## Ta(CH3)(NH3)Cl2(ads) on nitrogen-terminated ε-TaN(10-11)
rev-vdW-DF2 results
remark: some starts fell apart, so it may be short-lived
minimum adsorbate–surface H–Ta distance: 2.08 angstrom